First-principles data

Q: What does PBEsol ΔSCF on r²SCAN+rVV10 geometries give for a Cl atom (in AlClHO; bonded to Al) of the adsorbed product of the step O-AlMeCl* + H2O → O-AlCl(OH)* + CH4 (earlier: AlMe2Cl monomer binds at O-H and loses Me as CH4) on amorphous InGaZnO4 with 6.9 OH per nm² (coverage 0.86 per nm²) (remark: not checked against measurements; one small patch, and a learned potential made the glass; the surface is metastable, as it has a lower form; the product may have lower forms)?
A: The core-level Cl 2p3/2 binding-energy shift (relative to Cl bonded to Al in gaseous AlMe2Cl) is -1.23 eV.

Task: estimate the CCSD(T)//ωB97X-D3(BJ) result for gaseous SbF2Br (name: bromodifluoroantimony) (remark: not checked against measurements).
Answer: vertical ionization energy 11.04 eV, adiabatic ionization energy 10.66 eV, vertical electron affinity 0.28 eV, adiabatic electron affinity 1.49 eV and anion vertical detachment energy 3.29 eV

Task: estimate the PBEsol result for aluminum at the cobalt position (AlCo) in fluorite-type cobalt disilicide (remark: not checked against measurements).
Answer: isotropic principal value of the elastic dipole (positive if it expands the crystal) 12.9 eV

Task: estimate the ωB97M-V//ωB97X-D3(BJ) result for the product complex of the vapor-phase ligand redistribution MoOF4 + AlH(CH3)2 → MoH(O)F3 + Al(CH3)2F (spin multiplicity 1) (remark: not checked against measurements).
Answer: enthalpy at 298 K relative to the separated reactants -208.7 kJ/mol

Q: What does PBE0-D3(BJ)//ωB97X-D3(BJ) give for the gas-phase electron-impact dissociative ionization TeH(SH) + e⁻ → SH⁺ + TeH + 2e⁻ (remark: not checked against measurements)?
A: The thermochemical threshold energy at 0 K is 12.52 eV.

Task: estimate the PBE0-D3(BJ)//ωB97X-D3(BJ) result for e + HNO3 → O + HONO+ + 2e (dissociative ionization, gas phase) (parent molecule: nitric acid).
Answer: thermochemical threshold energy at 0 K 14.00 eV

Experiment gives Si (Fd-3m) a defect level above the valence band of 0.32 eV (single crystal, for Zr, double donor, interstitial Zr, DLTS) and a defect level above the valence band of 0.32 eV (for Zr, double donor, interstitial, activation energy).
Q: What does HSE06 give for interstitial Zr in diamond cubic Si (Fd-3m) (net spin 2 μB at charge +2 and 3 μB at charge +1) (remark: the spin is unsure)?
A: The transition level above valence band (+2/+1) is 0.27 eV and the transition level below conduction band (+2/+1) is 0.87 eV.

Q: What does rev-vdW-DF2 give for the band of the O-H stretch of hydrogen-bonded OH bonded to two Al (the 4th highest in wavenumber of 4 such; one mode per cell) at the reacting site before the step O-H* + O-MoF5* → (O)2MoF4* + HF (earlier: MoF6 binds at O-H and loses F as HF) on hydroxylated α-Al2O3(0001) slab bearing 15.3 bridging OH per square nanometer of surface (1.4 nm² supercell) (remark: not checked against measurements)?
A: The infrared intensity (per cell, field normal to the surface) is 0.2 km/mol.

Task: estimate the optB88-vdW//rev-vdW-DF2 result for SiHCl3_ad → SiHCl2_ad + Cl_ad on IrSi (011) (Si-terminated, axes b < a < c) (remark: not checked against measurements).
Answer: reaction energy (each species adsorbed separately) -1.59 eV

Q: What does transition-state theory on ωB97M-V//PBE0-D3(BJ) give for the gas-phase reaction GeCl4 + NH3 → GeCl3(NH2) + HCl (remark: not checked against measurements; the barrier from the reactants' complex may be much higher)?
A: The log10 of the rate per molecule in s⁻¹ under 100 Pa of the co-reactant (200 °C) is -5.0, the log10 of the rate per molecule in s⁻¹ under 100 Pa of the co-reactant (300 °C) is -3.6 and the log10 of the rate per molecule in s⁻¹ under 100 Pa of the co-reactant (400 °C) is -2.7.

Q: What does RPBE//rev-vdW-DF2 give for CCHC(C)O* dissociation into CCHCO* and C* on Ru(10-15)?
A: The activation barrier from the adsorbed reactant is 1.31 eV.

Task: estimate the rev-vdW-DF2//r²SCAN+rVV10 result for the reaction O-H* + Mo(C6H6)2 → O-Mo(C6H6)(C6H6·H)* at a full inhibitor layer of acetic acid (bound by AcOH + OH* → C2H3O2* + H2O; 3.4 per nm²) on amorphous SiO2 with 4.1 OH per 100 Å² of surface (1.45 nm² surface unit cell) (remark: not checked against measurements; one patch of a glass that a learned potential made; the slab has a lower form).
Answer: activation barrier (from the adsorbed state) 2.63 eV

Q: What does RPBE give for O substituting for Si in an off-center position in ZrSi (zirconium monosilicide) (Cmcm, no. 63) (remark: not checked against measurements)?
A: The formation energy relative to that of O's most stable site (extreme Zr-rich limit, where a native defect costs no energy) is 0.00 eV, the formation energy relative to that of O's most stable site (extreme Si-rich limit, where a native defect costs no energy) is 1.46 eV and the formation energy relative to that of O's most stable site (chemical potentials midway between their two extremes) is 0.00 eV.

Q: What does r²SCAN ΔSCF on r²SCAN+rVV10 geometries give for an Al atom (in Al2Cl5; bonded to 3 Cl, and to 3 Cu of the surface; one of 2 alike) of reacted Al2Cl6 (split into Al2Cl5 (on Cu) and Cl (on Cu)) on clean Cu(111) (areal coverage of 1.14 per square nanometer) (remark: its lab check passed, but had no case like this; its calibration, in a metal, may not carry over; other products may be lower)?
A: The core-level Al 2p3/2 binding energy (from the Fermi level, calibrated to one measured line) is 74.12 eV.

Q: What does ωB97M-V//PBE0-D3(BJ) give for the gas-phase reaction Nb(NtBu)F3 → Nb(NtBu)F2 + F (remark: not checked against measurements)?
A: The bond dissociation enthalpy at 298 K is 596.7 kJ/mol, the Gibbs energy of reaction at 298 K and 1 bar is 550 kJ/mol, the Gibbs energy of reaction at 500 K and 1 bar is 519 kJ/mol and the Gibbs energy of reaction at 700 K and 1 bar is 488 kJ/mol.

Task: estimate the scalar-relativistic Hartree-Fock result for the Se–Ba pair (neutral atoms, isolated) (lowest electronic state found, relative to the separated-atom limit) (remark: not checked against measurements).
Answer: interaction energy (0.7 Å apart) 933.1 eV, interaction energy (0.8 Å apart) 567.9 eV, interaction energy (0.9 Å apart) 359.3 eV, interaction energy (1 Å apart) 238.1 eV, interaction energy (1.1 Å apart) 162.8 eV and interaction energy (1.2 Å apart) 112.8 eV